First-principles data

- two-atom system of uncharged C and K in free space, classical trajectories on the repulsive branch of the lowest potential curve found, at the stated c.m. energy: scalar-relativistic PBE0 (remark: not checked against measurements) MTCS at 100 eV 2.05 Å², MTCS at 300 eV 1.12 Å², MTCS at 1000 eV 0.451 Å², MTCS at 3000 eV 0.174 Å²
- ligand dissociation step Al(N(CH3)2)F_ads → AlF_ads + N(CH3)2_ads on the Al-terminated Al3Ti(110) slab: rev-vdW-DF2 d_TS(Al-N), breaking bond 2.94 Å, absolute value of the transition-state imaginary frequency, frozen slab 150 cm-1, net atomic Bader charges summed over the adsorbate in the transition state -0.94 e, ZPE(TS) − ZPE(reactant state) -0.04 eV
- the aqueous cleavage of the Ge-O bond of GeH2(SiH3)-OH (a cluster model of SiGe) by F⁻, 3 further explicit waters, etchant at 1 mol/L, associative path: PBE0-D3(BJ)/SMD//B3LYP-D4 (remark: this method missed its lab check; rough, as its top isn't a saddle) activation free energy at 25 °C (largest rise from the reactants or any earlier minimum) 82.3 kJ/mol, log10 of the Eyring rate constant per bond (s⁻¹) at 25 °C and 1 M etchant -1.6
- dipolar dissociation (DD) channel e⁻ + COBr → O⁻ + [CBr]⁺ + e⁻ (gas phase): B2GP-PLYP-D3(BJ)//ωB97X-D3(BJ) (remark: not checked against measurements) E_th (thermochemical, 0 K) 14.92 eV